compound & system & method & remark & result \\
\hline
clean monoclinic HfO$_2$($\bar{1}$11) slab & surface Hf atom (bonded to 6 O, and to N of the adsorbate; 1.2 Å below the adsorbate-free surface's top heavy atom) beside reacted SiMe3(NHSiMe3) (split into C3H9Si (on O) and C3H10NSi (on Hf)), coverage = 0.76/nm2 & r2SCAN on r2SCAN+rVV10 geometries & other products may be lower & Hf Bader charge (ground state) 2.61 e; QTAIM charge of Hf in the presence of the core hole, including the hole's charge 2.73 e \\
OH-terminated α-cristobalite SiO$_2$(101) bearing 4.9 single Si–OH groups per square nanometer & Hf atom (in C2H5Cl2HfO2; bonded to 2 O and 2 Cl, and to 2 O of the surface) of the adsorbed product of the step O-HfCl3* + glycol → O-HfCl2(OCH2CH2OH)* + HCl (earlier: HfCl4 binds at O-H and loses Cl as HCl), coverage = 0.61/nm2 & r2SCAN on r2SCAN+rVV10 geometries & the product may have lower forms & Hf Bader charge (ground state) 2.56 e; QTAIM charge of Hf in the presence of the core hole, including the hole's charge 2.65 e; adsorbate Bader electron gain in the core-hole state (overstates charge transfer) 0.29 \\